With DD-RSH-CAM, we obtain for vanadium on the Zn site in zinc-blende ZnTe a shortest V–Te bond length, q = +1 of 2.64 Å, a vanadium displacement from the lattice site in the +1 charge state of 0.08 Å, a shortest V–Te bond length, q = 0 of 2.71 Å, a vanadium displacement from the lattice site in the 0 charge state of 0.14 Å, a shortest V–Te bond length, q = -1 of 2.67 Å and a vanadium displacement from the lattice site in the -1 charge state of 0.12 Å.

Calculations on vanadium on the Bi site in α-Bi2Te3 with r2SCAN+rVV10 yield a shortest V–Te bond length, q = 0 of 2.80 Å, a vanadium displacement from the lattice site in the 0 charge state of 0.25 Å, a shortest V–Te bond length, q = -1 of 2.85 Å and a vanadium displacement from the lattice site in the -1 charge state of 0.22 Å.